Within DFT-PBEsol, Mn substitutionals on Si sites at the (101) TB in C54 TiSi2 (solute coverage 2.49 nm⁻², axes a < b < c) is found to have a moment on the Mn solute atom of 2.57 Bohr magnetons.
Within DFT (LDA), manganese replacing nickel at a Σ9 (221)/[1-10] symmetrical tilt grain boundary in NiAl with the CsCl structure (GB solute coverage = 1.35 atoms nm⁻²) (remark: a lower structure may exist) is found to have a moment on the Mn solute atom of 2.31 Bohr magnetons.
the Mn-doped Σ3 (112)[1-10] symmetric tilt grain boundary of fcc Rh (substitutional at Rh site, 5.65 solute atoms/nm²) was studied in DFT (LDA) (remark: the solute's site lies off the boundary plane), where its moment on the Mn solute atom equals 2.61 Bohr magnetons.